Task: estimate the rev-vdW-DF2//r2SCAN+rVV10 result for an inhibitor layer of methanethiol (bound by MeSH → CH3S* + ½ H2) on bare Cu(111) (1.48 nm² cell) (remark: r2SCAN+rVV10 missed its lab check on layers' densities and losses).
Answer: reaction energy per additional molecule on increasing the coverage from 4 to 4.7 nm⁻² -1.00 eV, reaction energy per additional molecule on increasing the coverage from 4.7 to 5.4 nm⁻² -1.02 eV, reaction energy per additional molecule on increasing the coverage from 5.4 to 6.1 nm⁻² -1.03 eV and reaction energy per additional molecule on increasing the coverage from 6.1 to 6.7 nm⁻² 0.38 eV

Task: estimate the optB88-vdW on rev-vdW-DF2 geometries result for an ordered monolayer of the sulfonic acid C8H18O3S (R-SO3H → RSO3* + ½ H2, R = octyl) on bare Mo(110) (remark: not checked against measurements; a small difference, which magnifies errors).
Answer: grafting energy per additional molecule between grafting densities of 3.58 and 4.09 nm⁻² (negative = favourable) -3.8 eV and grafting energy per additional molecule between grafting densities of 4.09 and 4.77 nm⁻² (negative = favourable) -3.9 eV

Q: What does ωB97M-V//r2SCAN+rVV10 give for an inhibitor layer of (dimethylamino)trimethylsilane (bound by SiMe3(NMe2) + H* → SiC3H9* + C2H7N) on methylated amorphous SiO2 as a model for SiOCH, with 2.8 Si–CH3 nm⁻² and 1.4 OH nm⁻² (1.45 nm² supercell) (remark: r2SCAN+rVV10 missed its lab check on layers' densities and losses; another form might fill its gaps; one patch of a glass that a learned potential made; the slab may have a lower form)?
A: The reaction energy per additional molecule on increasing the coverage from 0 to 0.7 nm⁻² is -1.03 eV and the reaction energy per additional molecule on increasing the coverage from 0.7 to 1.4 nm⁻² is 0.15 eV.

Q: What does rev-vdW-DF2 give for an ordered monolayer of the silanetriol C11H26O4Si (O-H* + R-Si(OH)3 → O-Si(OH)2R* + H2O, R = 11-hydroxyundecyl) on hydroxylated (0001) surface of α-Al2O3 with a bridging OH coverage of 15.3 per nm² (remark: not checked against measurements; the silanes aren't cross-linked; a small difference, which magnifies errors)?
A: The grafting energy per additional molecule between grafting densities of 3.41 and 5.11 nm⁻² (negative = favourable) is -0.1 eV.

Q: What does BEEF-vdW on rev-vdW-DF2 geometries give for an ordered monolayer of the carboxylic acid C11H5F17O2 (R-COOH → RCOO* + H*, R = 1H,1H,2H,2H-perfluorodecyl, H* on a surface anion) on clean monoclinic HfO2(001) (remark: not checked against measurements; a small difference, which magnifies errors; at one density or more, includes a rearrangement of the surface)?
A: The grafting energy per additional molecule between grafting densities of 1.90 and 2.53 nm⁻² (negative = favourable) is -2.3 eV and the grafting energy per additional molecule between grafting densities of 2.53 and 3.79 nm⁻² (negative = favourable) is -2.0 eV.

Task: estimate the rev-vdW-DF2//r2SCAN+rVV10 result for an inhibitor layer of CF3C2H4SH (bound by CF3C2H4SH → C3H4SF3* + ½ H2) on bare (110) face of tungsten (1.48 nm² supercell) (remark: r2SCAN+rVV10 missed its lab check on layers' densities and losses; its electronic state is in doubt).
Answer: reaction energy per additional molecule on increasing the coverage from 4 to 4.7 nm⁻² -2.06 eV, reaction energy per additional molecule on increasing the coverage from 4.7 to 5.4 nm⁻² -1.26 eV, reaction energy per additional molecule on increasing the coverage from 5.4 to 6.1 nm⁻² -1.43 eV and reaction energy per additional molecule on increasing the coverage from 6.1 to 6.7 nm⁻² 3.27 eV